{"formula": "C substituting for S in an isolated 2H-MoS₂ monolayer biaxially stretched by 4%", "xc": "HSE06", "remark": "such values missed their lab check", "(0/1−) acceptor level above the valence band [eV]": 1.44, "(0/1−) acceptor level below the conduction band [eV]": -0.16, "Fermi-level position of the 0/-1 charge-state transition, with the vacuum level as zero [eV]": -4.71}
{"formula": "wurtzite ZnO", "case": "As(O), spin-polarized, total moment 1 μB at charge state +2 and 2 μB at charge state +1, not the lowest-energy structure but a metastable one at charge state +2", "xc": "HSE06", "remark": "one charge is never the lowest (negative U); a lower electronic state was found", "(2+/1+) double donor level above the valence band [eV]": 0.32, "(2+/1+) double donor level below the conduction band [eV]": 2.22}
{"formula": "BN", "sg": "#216", "case": "Ti(B), total magnetic moment 0 μB for q = +1 and 1 μB for q = 0", "xc": "HISS", "remark": "this method missed its lab check", "(1+/0) donor level above the valence band [eV]": 3.42, "(1+/0) donor level below the conduction band [eV]": 3.24}
{"formula": "Si_Sn in free-standing puckered monolayer SnSe", "xc": "r2SCAN+rVV10 + spin-orbit coupling", "remark": "an unsure charge correction; such values missed their lab check", "(2+/0) transition level above the valence band [eV]": 0.10, "(2+/0) transition level below the conduction band [eV]": 1.20, "Fermi-level position of the +2/0 charge-state transition, with the vacuum level as zero [eV]": -4.54}
{"formula": "alpha-Al₂O₃", "sg": "#167", "case": "Cuᵢ, total magnetic moment 0 μB for q = +1 and 1 μB for q = 0", "xc": "DD-r2SCAN", "remark": "one charge is never the lowest (negative U)", "(1+/0) donor level above the valence band [eV]": 8.89, "(1+/0) donor level below the conduction band [eV]": 1.26}
{"formula": "ferroelectric orthorhombic HfO₂", "case": "Mg(Hf), total magnetic moment 0 μB for q = 0 and 1 μB for q = -1", "xc": "r²SCAN", "remark": "one charge is never the lowest (negative U); this method missed its lab check", "(0/1−) acceptor level above the valence band [eV]": 0.65, "(0/1−) acceptor level below the conduction band [eV]": 4.29}
{"formula": "beta-Ga₂O₃", "case": "Zn(Ga)–Sn(Ga) pair, charge-state-specific ground-state geometry", "xc": "DD-r2SCAN", "remark": "its two charges lie on unlike sites or axes; not checked against measurements", "(1+/0) donor level above the valence band [eV]": 1.31, "dε(+1/0)/dP, referenced to the VBM [meV/GPa]": -1, "pressure coefficient of the depth of the (+1/0) charge transition level below the conduction band edge [meV/GPa]": 46}
{"formula": "interstitial Ti in amorphous HfO₂", "case": "ensemble mean over amorphous models, lowest-energy site in each", "xc": "PBEsol on r2SCAN geometries", "remark": "not checked against measurements; a learned potential made the glass; this method may prefer other sites", "(4+/3+) transition level above the valence band [eV]": 2.63}
{"formula": "an extra Ni atom in amorphous Si4O5N2", "case": "mean over cells' lowest sites", "xc": "r2SCAN+rVV10 on r2SCAN geometries", "remark": "not checked against measurements; a learned potential made the glass", "(2+/1+) double donor level above the valence band [eV]": 0.59, "(1+/0) donor level above the valence band [eV]": 1.78, "(0/1−) acceptor level above the valence band [eV]": 2.61}
{"formula": "HfZrO4", "sg": "Pc", "case": "Al on Zr's site next to W on Hf's site, an ordered alloy, in its lowest form at each charge", "xc": "r²SCAN", "remark": "its two charges lie on unlike sites or axes; not checked against measurements", "(1+/0) donor level above the valence band [eV]": 2.73, "dε(+1/0)/dP, referenced to the VBM [meV/GPa]": -5, "pressure coefficient of the depth of the (+1/0) charge transition level below the conduction band edge [meV/GPa]": 18}
{"formula": "hexagonal GaN", "case": "Si(Ga)–Mn(Ga) pair, charge-state-specific ground-state geometry", "xc": "DD-r2SCAN", "remark": "not checked against measurements", "(1+/0) donor level above the valence band [eV]": 1.41, "dε(+1/0)/dP, referenced to the VBM [meV/GPa]": 14, "pressure coefficient of the depth of the (+1/0) charge transition level below the conduction band edge [meV/GPa]": 23}
{"formula": "WO₃", "sg": "#14", "case": "Feᵢ", "xc": "HSE06", "remark": "a lower state may be missing; a less sure level; less sure for a partly filled d or f shell; a charge may not be stable; the host's gap is unsure; this method missed its lab check", "(4+/3+) transition level above the valence band [eV]": 0.53, "(4+/3+) transition level below the conduction band [eV]": 2.64, "(3+/2+) triple donor level above the valence band [eV]": 2.31, "(3+/2+) triple donor level below the conduction band [eV]": 0.85, "(2+/1+) double donor level above the valence band [eV]": 2.97, "(2+/1+) double donor level below the conduction band [eV]": 0.19}
{"formula": "single Pd adatom on a freestanding 1T-ZrSe₂ monolayer", "xc": "r2SCAN+rVV10", "remark": "the carrier is lower when delocalised; such values missed their lab check", "(2+/0) transition level above the valence band [eV]": -0.56, "(2+/0) transition level below the conduction band [eV]": 1.40, "Fermi-level position of the +2/0 charge-state transition, with the vacuum level as zero [eV]": -6.55}
{"formula": "wurtzite AlN", "sg": "#186", "case": "Na(Al), total magnetic moment 2 μB for q = +2 and 3 μB for q = +1", "xc": "r²SCAN", "remark": "the spin is unsure; may be a broken-symmetry spin state; one charge would lose its carrier to a band; this method missed its lab check", "(2+/1+) double donor level above the valence band [eV]": -0.48, "(2+/1+) double donor level below the conduction band [eV]": 5.39}
{"formula": "zinc-blende AlAs", "case": "V(Al), total magnetic moment 3 μB for q = 0 and 2 μB for q = -1", "xc": "DD-r2SCAN", "remark": "the spin is unsure", "(0/1−) acceptor level above the valence band [eV]": 0.84, "(0/1−) acceptor level below the conduction band [eV]": 1.51}
{"formula": "4H-SiC", "sg": "P63mc", "case": "B on C's site next to Mg on Si's site, on the quasi-cubic site of C and the quasi-cubic site of Si, net spin 1 μB at charge -2 and 0 μB at charge -3", "xc": "HSE06", "remark": "the pair isn't bound at some charges", "(2−/3−) triple acceptor level above the valence band [eV]": 3.05, "(2−/3−) triple acceptor level below the conduction band [eV]": 0.09}
{"formula": "sinoite (Si₂N₂O)", "case": "Sb(Si), total magnetic moment 1 μB for q = 0 and 0 μB for q = -1", "xc": "r²SCAN", "remark": "this method missed its lab check", "(0/1−) acceptor level above the valence band [eV]": 2.64, "(0/1−) acceptor level below the conduction band [eV]": 2.99}
{"formula": "In3AlAs4", "sg": "P-43m", "case": "Bi-for-Al substitution, atomically ordered alloy", "xc": "G0W0 from r2SCAN + r2SCAN+rVV10 relaxation energies", "remark": "spin-orbit coupling matters here, and is left out; a charge may not be stable; not converged with the cell's size; not checked against measurements", "(2+/1+) double donor level above the valence band [eV]": 0.29}
{"formula": "galena (PbS)", "sg": "#225", "case": "Nb(Pb)", "xc": "DD-RSH-CAM", "remark": "spin-orbit coupling matters here, and is left out; less sure for a partly filled d or f shell; this method missed its lab check", "(3+/2+) triple donor level above the valence band [eV]": 0.45, "(3+/2+) triple donor level below the conduction band [eV]": 0.14}
{"formula": "cubic La₂O₃", "case": "Fᵢ", "xc": "HSE06", "remark": "r2SCAN misplaces the host's 4f levels; a lower state may be missing; the guest may have taken a host atom's site; the host's gap may be too narrow; this method missed its lab check", "(1+/1−) transition level above the valence band [eV]": 1.19, "(1+/1−) transition level below the conduction band [eV]": 3.75}
{"formula": "Zn₃MgSe₄", "sg": "#215", "case": "Alᵢ, ordered phase of the alloy", "xc": "DD-RSH-CAM", "remark": "a lower state may be missing; the guest may have taken a host atom's site; this method missed its lab check", "(3+/1+) transition level above the valence band [eV]": 1.98, "(3+/1+) transition level below the conduction band [eV]": 1.40, "(1+/1−) transition level above the valence band [eV]": 3.20, "(1+/1−) transition level below the conduction band [eV]": 0.17}
{"formula": "cubic CaF₂", "case": "O(F)–O(F) pair, charge-state-specific ground-state geometry", "xc": "DD-r2SCAN", "remark": "not checked against measurements", "(1+/0) donor level above the valence band [eV]": 6.64, "dε(+1/0)/dP, referenced to the VBM [meV/GPa]": -30, "pressure coefficient of the depth of the (+1/0) charge transition level below the conduction band edge [meV/GPa]": 101}
{"formula": "2H-MoTe₂", "case": "Bi(Mo)", "xc": "HSE06", "remark": "spin-orbit coupling matters here, and is left out; this method missed its lab check", "(1+/0) donor level above the valence band [eV]": 0.28, "(1+/0) donor level below the conduction band [eV]": 0.93, "(0/1−) acceptor level above the valence band [eV]": 0.55, "(0/1−) acceptor level below the conduction band [eV]": 0.66, "(1−/2−) double acceptor level above the valence band [eV]": 0.84, "(1−/2−) double acceptor level below the conduction band [eV]": 0.37}
{"formula": "interstitial Ir in amorphous Si₄O₅N₂", "case": "ensemble mean over amorphous models, lowest-energy site in each", "xc": "PBEsol on r2SCAN geometries", "remark": "not checked against measurements; a learned potential made the glass; an electronic state is unsure", "(2+/1+) double donor level above the valence band [eV]": 0.16, "(1+/0) donor level above the valence band [eV]": 0.79}